First-principles data

Q: What does WC give for a Sr atom occupying a K lattice site (6-fold site) in K3NO3 (I4cm) (16.7% Sr-doped)?
A: The total magnetization of the cell is 1 μ_B and the maximum site-projected spin moment is 0.156 μ_B.

Q: What does SG4 give for AlIn3O4 (aluminum indium oxide) (Amm2)?
A: The polycrystalline transverse sound velocity is 2.050 km/s and the Debye temperature from elastic wave velocities is 269.7 K.

Q: What does revTPSS give for a neutral H interstitial in MgZn2Se2Te (P21) (24-atom cell) (remark: doubtful)?
A: The total magnetization of the cell is 0.368 μ_B and the maximum site-projected spin moment is 0.067 μ_B.

Q: What does DFT-PBEsol give for the (11-20) surface plane of ScAuGa intermetallic (P6_3/mmc) (4.4 Å thin film)?
A: The surface energy γ is 1.5 J m-2.

Task: estimate the DFT-r2SCAN result for the (0 1 0) surface plane of HfTa2C2 (hafnium tantalum carbide) (Immm) (8.6 Å thin film).
Answer: vacuum work function 3.7 eV

Task: estimate the WC result for S substituting for Se in Sc3SiSe2 (Immm) (25% S).
Answer: near-Fermi-level density of states (DOS, window half-width ≈ 0.4 eV) 0.355 states/eV per atom

Q: What does DFT-HSE06 give for Mg2IrAl3 intermetallic (P6_3/mmc)?
A: The near-Fermi-level density of states (DOS, window half-width ≈ 0.4 eV) is 0.324 states/eV per atom.

Task: estimate the DFT-r2SCAN result for a Pd atom occupying a Co lattice site (11-fold site) in CaCo6As4 (calcium cobalt arsenide) (P-6m2) (1-in-18 replacement).
Answer: cell parameter a 6.792 Å, cell parameter along the c axis 3.635 Å, mean dopant–neighbour distance over the 11 closest atoms 2.650 Å and volumetric strain based on volume per atom 1.606 %